Computed values

[r2SCAN meta-GGA] MgBe2H6 (C2/c): formation energy = -0.1 eV/atom
[r2SCAN+U] Rb2MnV2O7 (P42/mnm): formation energy = -2.4 eV/atom
[DFT (PBE)] CuCr2O7 (C2/c): formation energy = -1.5 eV/atom
[r2SCAN+rVV10] AcSn2Br7 (P21): formation energy = -1.4 eV/atom
[HSE06 hybrid DFT] AlF3 (P6322): formation energy = -3.7 eV/atom [lab value: AlF3 (R-3c): formation enthalpy = -1504 kJ/mol (298 K)]
[vdW-DF-cx] LaAuI (P-3m1): formation energy = -1.1 eV/atom
[r2SCAN+U+rVV10] WIBr2 (Cmcm): formation energy = -0.5 eV/atom
[r2SCAN meta-GGA] MgNi3H (Pm-3m): formation energy = -0.1 eV/atom
[r2SCAN+rVV10] KCaCl3 (Pnma): formation energy = -2.6 eV/atom [lab value: formation enthalpy = -1244.3 kJ/mol (orthorhombic, 298 K)]
[rev-vdW-DF2] Ti3As2Te2 (R-3m): formation energy = -0.8 eV/atom
[r2SCAN+rVV10] K2LiLuBi2 (P-4m2): formation energy = -0.7 eV/atom
[HSE06 hybrid DFT] CuGaBr4 (P-42c): formation energy = -0.8 eV/atom
[r2SCAN meta-GGA] ScPtP (Pnma): formation energy = -1.4 eV/atom
[r2SCAN meta-GGA] LaRhSb (Pnma): formation energy = -1.1 eV/atom
[DFT (PBE)] BaMnPdAs2 (P4/mmm): formation energy = -0.7 eV/atom
[r2SCAN meta-GGA] Lu3O4I (R-3m): formation energy = -3.4 eV/atom
[r2SCAN+rVV10] ScHfBr4F2 (P-1): formation energy = -2.5 eV/atom
[HSE06 hybrid DFT] LaHfO2N (I212121): formation energy = -2.9 eV/atom
[DFT (PBE)] HfMo2B6 (P6/mmm): formation energy = -0.5 eV/atom
[DFT (PBE)] Cs2TiF6 (P-3m1): formation energy = -3.3 eV/atom
[r2SCAN meta-GGA] SrBe2N2 (I4/mcm): formation energy = -1.2 eV/atom
[r2SCAN meta-GGA] YAlTeO6 (P312): formation energy = -2.6 eV/atom
[DFT (PBE)] MgSiO3 (Pnma): formation energy = -2.6 eV/atom [lab value: formation enthalpy = -1450 kJ/mol (perovskite, 298 K)]
[r2SCAN meta-GGA] CeCo3P2 (P6/mmm): formation energy = -0.7 eV/atom